Computed values

intermetallic Mo₂Co₃Ga in P6₃/mmc; r²SCAN; net magnetization 0.93 T; Fermi-level spin polarization -63 %
PtSc₇Br₁₂ (platinum scandium bromide) in R3̄; r²SCAN+rVV10; net magnetization 0.022 T
KNpS₂ (potassium neptunium sulfide) in R3̄m; r²SCAN+rVV10; net magnetization 0.43 T
MnC₄H₄O₄·4H₂O in P1̄; r²SCAN+U+rVV10; net magnetization 0.29 T
Tl₂PbNi₂O₆ (thallium lead nickel oxide) in C2/m; r²SCAN+U; net magnetization 0.21 T; Fermi-level spin polarization -5 %
YbRuIrGe₂ (ytterbium ruthenium iridium germanide) in I4̄m2; r²SCAN; net magnetization 0.029 T; Fermi-level spin polarization -54 %
Sr2YbPaO6 in R-3m; r²SCAN; net magnetization 0.072 T
intermetallic CoRh₅Pt₆ in Immm; r²SCAN; net magnetization 0.49 T; Fermi-level spin polarization 4 %
intermetallic Nb₆InBi in Pm3̄; r²SCAN; net magnetization 0.049 T; Fermi-level spin polarization -9 %
Ni₃Ti(PO₄)₄ in Pm; r²SCAN+U; net magnetization 0.18 T; Fermi-level spin polarization 100 %
intermetallic HfCrFe in Imma; r²SCAN; net magnetization 0.46 T; Fermi-level spin polarization 31 %
La₇Rh₂Ge₂ (lanthanum rhodium germanide) in Imm2; r²SCAN; net magnetization 0.055 T; Fermi-level spin polarization 13 %
Sr₂EuI₆ (strontium europium iodide) in C2/m; r²SCAN+rVV10; net magnetization 0.20 T
Cs₂CeTa₂O₇ (cesium cerium tantalum oxide) in C2/m; r²SCAN+U; net magnetization 0.070 T; Fermi-level spin polarization 75 %
RbZnMoF6 in Imma; r²SCAN+U; net magnetization 0.23 T
Ag₂MnAsSe₄ in I4̄; r²SCAN+rVV10; net magnetization 0.23 T; Fermi-level spin polarization 21 %